formula  space group  case  method  remark  solute–vacancy binding enthalpy at 0 K (positive when the pair is bound) [eV]
niobium disilicide  P6222  vacancy-assisted Ir migration, substitutional on the Nb site, paired with V_Nb  RPBE on r²SCAN geometries  not checked against measurements  0.41
zirconium diboride  P6/mmm  vacancy-assisted Zn migration, substitutional on the Zr site, paired with V_Zr  optB86b-vdW on r²SCAN geometries  not checked against measurements; may not be converged with the cell's size  -0.14